r²SCAN predicts that Sc2Pd2Ga3Al [Cm, monoclinic] has an average QTAIM charge of Sc of 1.57 e, an average QTAIM charge of Pd of -1.72 e, an average QTAIM charge of Ga of -0.32 e and an average QTAIM charge of Al of 1.26 e.
r2SCAN+rVV10 gives CsTl2NbBr8 [P2/m] an average QTAIM charge of Cs of 0.86 e, an average QTAIM charge of Tl of 0.69 e, an average QTAIM charge of Nb of 2.13 e and an average QTAIM charge of Br of -0.55 e.
r2SCAN+U predicts that MnRhO4 [Cmmm] has an average QTAIM charge of Mn of 2.04 e, an average QTAIM charge of Rh of 1.73 e and an average QTAIM charge of O of -0.94 e.
r2SCAN+rVV10 gives Sn2GeBr6 [P-3m1, trigonal] an average QTAIM charge of Sn of 1.16 e, an average QTAIM charge of Ge of 1.02 e and an average QTAIM charge of Br of -0.56 e.
r²SCAN gives Sr3Ag7Sb4 [C2/m, monoclinic] an average QTAIM charge of Sr of 1.41 e, an average QTAIM charge of Ag of -0.20 e and an average QTAIM charge of Sb of -0.71 e.
r2SCAN+rVV10 predicts that C10H11Cl2N3Pd [P-1] has an average QTAIM charge of Pd of 0.66 e, an average QTAIM charge of C of 0.34 e, an average QTAIM charge of N of -1.31 e, an average QTAIM charge of H of 0.10 e and an average QTAIM charge of Cl of -0.62 e.
r²SCAN predicts that CuTaS3 [Pnma, orthorhombic] has an average QTAIM charge of Cu of 0.52 e, an average QTAIM charge of Ta of 2.10 e and an average QTAIM charge of S of -0.87 e.
r²SCAN predicts that Ba2PdAl7 [P-4m2] has an average QTAIM charge of Ba of 1.15 e, an average QTAIM charge of Pd of -1.58 e and an average QTAIM charge of Al of -0.10 e.
r2SCAN+rVV10 predicts that C6H15F4NS [P-1, triclinic] has an average QTAIM charge of C of 0.15 e, an average QTAIM charge of H of 0.03 e, an average QTAIM charge of N of -1.02 e, an average QTAIM charge of S of 2.35 e and an average QTAIM charge of F of -0.67 e.
r2SCAN+rVV10 predicts that Tl2AgUSe4 [P2/m, monoclinic] has an average QTAIM charge of Tl of 0.55 e, an average QTAIM charge of Ag of 0.40 e, an average QTAIM charge of U of 1.97 e and an average QTAIM charge of Se of -0.87 e.
r2SCAN+rVV10 predicts that TlLaGeS4 [P2_1/m, monoclinic] has an average QTAIM charge of Tl of 0.70 e, an average QTAIM charge of La of 1.95 e, an average QTAIM charge of Ge of 1.38 e and an average QTAIM charge of S of -1.01 e.
r²SCAN predicts that Sm6Co2In [Immm, orthorhombic] has an average QTAIM charge of Sm of 0.86 e, an average QTAIM charge of Co of -1.65 e and an average QTAIM charge of In of -1.89 e.
r2SCAN+rVV10 gives Co(SCN)2 [C2/m, monoclinic] an average QTAIM charge of Co of 1.20 e, an average QTAIM charge of C of 0.61 e, an average QTAIM charge of N of -1.40 e and an average QTAIM charge of S of 0.19 e.
r²SCAN predicts that LaPd2As2 [P4/nmm, tetragonal] has an average QTAIM charge of La of 1.65 e, an average QTAIM charge of Pd of -0.43 e and an average QTAIM charge of As of -0.40 e.
r²SCAN predicts that MnNi4Zn5 [P4/mmm, tetragonal] has an average QTAIM charge of Mn of 0.36 e, an average QTAIM charge of Ni of -0.24 e and an average QTAIM charge of Zn of 0.12 e.
r²SCAN predicts that La2HfZrPt2 [Ibam, orthorhombic] has an average QTAIM charge of La of 1.20 e, an average QTAIM charge of Hf of 1.53 e, an average QTAIM charge of Zr of 1.50 e and an average QTAIM charge of Pt of -2.72 e.